Calculations on BePd (space group Pm-3m, #221) (with the lattice vectors of MnPd) with PW91 yield a density of states within about 0.4 eV of the Fermi level of 0.425 states/eV per atom. Calculations on MgZn2-type ZrOs₂ (under 3 GPa) with r²SCAN yield a density of states within about 0.4 eV of the Fermi level of 0.840 states/eV per atom. Calculations on NbW2MoS5Te3 (space group Pm) (-3% biaxial strain in the (001) plane, other dimensions held) with r²SCAN+D3(BJ) yield a density of states within about 0.4 eV of the Fermi level of 0.352 states/eV per atom, an energy relative to the unstrained cell of 23.96 meV/atom and a mean in-plane stress, positive in tension of -6.386 GPa. Calculations on Fe₁₅Co (space group Pm-3m, #221) (under uniaxial strain of +2% in the [001] direction) with PBEsol yield a density of states within about 0.4 eV of the Fermi level of 0.842 states/eV per atom, a spin polarisation near the Fermi level of 25.00 %, a largest spin moment on one atom of 2.347 μB, an energy relative to the unstrained cell of 2.618 meV/atom and a uniaxial stress, positive in tension of 3.617 GPa. With PBEsol, we obtain for MgCo₆Ge₆ (space group P6/mmm, #191) a density of states within about 0.4 eV of the Fermi level of 0.570 states/eV per atom. With WC, we obtain for Ti₄RhAl₇ (space group Pmmm, #47) a density of states within about 0.4 eV of the Fermi level of 0.658 states/eV per atom. With PBEsol, we obtain for Ru₁₁Rh (space group Amm2, #38) a density of states within about 0.4 eV of the Fermi level of 0.817 states/eV per atom. Calculations on HgSe₂ (space group Pa-3, #205) with LDA (VWN) yield a density of states within about 0.4 eV of the Fermi level of 0.247 states/eV per atom.